Simulation summary

Fe4GaGe3 in R3, As substituting for Ge, 1 in 12; GGA-PBEsol; mean density of states in a window of roughly ±0.4 eV centred on EF 0.858 states/eV per atom; spin polarization around the Fermi energy -51.43 %; total magnetic moment per cell 19.35 μB; highest spin moment of any atom 1.497 μB
Ti2RhC in R-3m, #166, neutral vacancy on the C sublattice, 28-atom cell; r2SCAN+SOC; mean density of states in a window of roughly ±0.4 eV centred on EF 0.689 states/eV per atom
Hf3Ir2Au3 in P-62m, #189; r2SCAN-L (remark: doubtful); mean density of states in a window of roughly ±0.4 eV centred on EF 0.488 states/eV per atom
Ba2AgB2O6 in C2/m, #12; HISS; mean density of states in a window of roughly ±0.4 eV centred on EF 0.090 states/eV per atom
SrMg6Ga2 in P4/mmm, Al substituting for Mg (site 1 of 3), 1 in 24; r2SCAN+rVV10; mean density of states in a window of roughly ±0.4 eV centred on EF 0.359 states/eV per atom
Hf3Zr3Ti2N8 in Cm, neutral N vacancy (next to 4 Hf, 1 Ti and 1 Zr), 48-atom cell; r²SCAN; mean density of states in a window of roughly ±0.4 eV centred on EF 0.374 states/eV per atom
La4Ni4Ge2AsP in Imm2; GGA-PBEsol; mean density of states in a window of roughly ±0.4 eV centred on EF 0.704 states/eV per atom; mixing enthalpy with respect to P-6m2 La2Ni2GeAs and P-6m2 La2Ni2GeP -1.269 meV atom⁻¹
Cr2Te2BrI, Pb dopant on a Cr site (next to 2 Br and 4 Te) in a sheet, 1 in 12; optPBE-vdW; mean density of states in a window of roughly ±0.4 eV centred on EF 0.311 states/eV per atom; spin polarization around the Fermi energy 64.06 %; total magnetic moment per cell 32.38 μB; highest spin moment of any atom 2.985 μB
Ru2Cl5I in Amm2, Pt substituting for Ru, 1 in 8; GGA-PBEsol; mean density of states in a window of roughly ±0.4 eV centred on EF 0.623 states/eV per atom
Ti8In in I4/mmm, #139; vdW-DF-cx; mean density of states in a window of roughly ±0.4 eV centred on EF 1.280 states/eV per atom
GaAlAs2 in P-3m1, #164, Zn dopant on a Ga site, 1 in 9; r2SCAN+SOC (remark: doubtful); mean density of states in a window of roughly ±0.4 eV centred on EF 0.339 states/eV per atom
ZrI2Cl in Ama2, #40; optB86b-vdW; mean density of states in a window of roughly ±0.4 eV centred on EF 0.607 states/eV per atom